First-principles data

## clean TiN (100) facet, full inhibitor layer of iodoethane (bound by EtI → C2H5* + I*), 1.78 nm² surface unit cell, packing density 1.7 molecules/nm²
optB88-vdW//r2SCAN+rVV10 results
remark: r2SCAN+rVV10 missed its lab check on layers' densities and losses; its electronic state is in doubt
mean reaction energy, ΔE_rxn, per molecule: -1.90 eV

## bare cubic-phase TaN(100) with a distortion, full inhibitor layer of 3-hexyne (bound by hexyne → C6H9* + ½ H2), 1.54 nm² surface unit cell, packing density 3.2 molecules/nm²
optB88-vdW//r2SCAN+rVV10 results
remark: r2SCAN+rVV10 missed its lab check on layers' densities and losses; its electronic state is in doubt
mean reaction energy, ΔE_rxn, per molecule: -2.01 eV

## bare Ru(0001), full inhibitor layer of pinacolborane (bound by HBpin → BC6H12O2* + ½ H2), 1.57 nm² cell, 2.5 molecules per nm²
RPBE//r2SCAN+rVV10 results
remark: r2SCAN+rVV10 missed its lab check on layers' densities and losses
mean reaction energy, ΔE_rxn, per molecule: 0.42 eV

## wurtzite-type CoO(0001) surface with a bridging OH coverage of 5.7 nm⁻² (model of the native oxide of Co), full inhibitor layer of ethanol (bound by EtOH + OH* → C2H5O* + H2O), 1.40 nm² surface unit cell, packing density 5.7 molecules/nm²
rev-vdW-DF2//r2SCAN+rVV10 results
remark: r2SCAN+rVV10 missed its lab check on layers' densities and losses; this method nearly closes the oxide's gap
mean reaction energy, ΔE_rxn, per molecule: -0.08 eV